gas-phase ion-pair formation e⁻ + Ti(OMe)3(OSiMe3) → Ti(OMe)2(OSiMe3)⁺ + OCH3⁻ + e⁻ / r²SCAN-D4//ωB97X-D3(BJ) (remark: not checked against measurements) / 0 K thermochemical threshold energy: 9.06 eV
gas-phase dissociative ionization e⁻ + YCl3(PMe3) → YCl3 + PMe3⁺ + 2 e⁻ / B2GP-PLYP-D3(BJ)//ωB97X-D3(BJ) (remark: not checked against measurements) / 0 K thermochemical threshold energy: 9.30 eV
the gas-phase dissociative electron attachment e⁻ + TiCl3(hfac) → TiCl2(hfac) + Cl⁻, hfac: hexafluoroacetylacetonato / B2GP-PLYP-D3(BJ)//ωB97X-D3(BJ) (remark: not checked against measurements) / 0 K thermochemical threshold energy: -0.24 eV
electron-impact ion-pair formation from gas-phase Mn(SiH₃)(CO)₅ yielding Mn(CO)₅⁺ and SiH₃⁻ / r²SCAN-D4//ωB97X-D3(BJ) (remark: not checked against measurements; the double hybrid and the other functionals disagree) / 0 K thermochemical threshold energy: 9.12 eV
the gas-phase dissociative ionization e⁻ + Zr(vinyl)(NMe2)3 → Zr(vinyl)(NMe2)2 + NMe2⁺ (rearranged) + 2 e⁻ / ωB97M-V//ωB97X-D3(BJ) (remark: not checked against measurements) / 0 K thermochemical threshold energy: 9.54 eV
the gas-phase dissociative ionization e⁻ + Nb(O)HEt2 → Nb(O)Et2⁺ + H + 2 e⁻ / B2GP-PLYP-D3(BJ)//ωB97X-D3(BJ) (remark: not checked against measurements) / 0 K thermochemical threshold energy: 9.34 eV
gas-phase dissociative ionization e⁻ + Fe(CO)4(NMe3) → Fe(CO)4 + NMe3⁺ + 2 e⁻ / ωB97M-V//ωB97X-D3(BJ) (remark: not checked against measurements; the double hybrid and the other functionals disagree; a ground state's spin is unsure) / 0 K thermochemical threshold energy: 8.75 eV
gas-phase dissociative electron attachment e⁻ + Zr(NHMe)(NMe2)3 → Zr(NHMe)(NMe2)2⁻ (rearranged) + NMe2 / B2GP-PLYP-D3(BJ)//ωB97X-D3(BJ) (remark: not checked against measurements) / 0 K thermochemical threshold energy: 3.67 eV
gas-phase dissociative electron attachment e⁻ + VH(vinyl)3 → V(vinyl)3⁻ (rearranged) + H / PBE0-D3(BJ)//ωB97X-D3(BJ) (remark: not checked against measurements) / 0 K thermochemical threshold energy: 0.67 eV
gas-phase ion-pair formation e⁻ + SbCl2(NEt2) → SbCl(NEt2)⁺ + Cl⁻ + e⁻ / ωB97M-V//ωB97X-D3(BJ) (remark: not checked against measurements) / 0 K thermochemical threshold energy: 6.59 eV
gas-phase dissociative electron attachment e⁻ + RhCp(vtms)(CO) → RhCp(CO)⁻ + SiMe3(vinyl), vtms: vinyltrimethylsilane / ωB97M-V//ωB97X-D3(BJ) (remark: not checked against measurements) / 0 K thermochemical threshold energy: 0.53 eV
the gas-phase dissociative ionization e⁻ + HfCl(NMe2)2 → HfCl(NMe2) + NMe2⁺ (rearranged) + 2 e⁻ / PBE0-D3(BJ)//ωB97X-D3(BJ) (remark: not checked against measurements; the spin-orbit correction may lower a closed shell slightly too much) / 0 K thermochemical threshold energy: 9.85 eV